Formula, Space group, Method, Result
monoclinic FeLaGe2O7, No. 14, r2SCAN+U and HSE06, low-frequency dielectric constant 11.4
tetragonal manganese gallium aluminum selenide (MnGaAlSe4), No. 82, r2SCAN+rVV10 and HSE06, elastic stiffness C16 1.5 GPa
tetragonal strontium copper oxide (Sr3Cu2O6), No. 139, DFT-r2SCAN, magnetization M 0.00 Bohr magnetons per atom
rhombohedral As8Te9, No. 166, r2SCAN+rVV10, shortest As–As distance 2.63 Å; nearest-neighbour bond length d(As–Te) 2.82 Å